| compound | symmetry | system | functional | remark | result |
|---|---|---|---|---|---|
| tantalum tungsten sulfide TaWS4 | R3m, rhombohedral | P dopant on a S site (site 4 of 4), 1 out of 16 | r2SCAN+SOC | doubtful: it includes the strain energy of another functional's geometry | substitution energy E_sub 2.14 eV |
| In4Ga3PAs6 | P1 | neutral Ga vacancy (site 3 of 3), 28-atom cell | BLYP | - | calculated HOMO-LUMO gap 0.000 eV |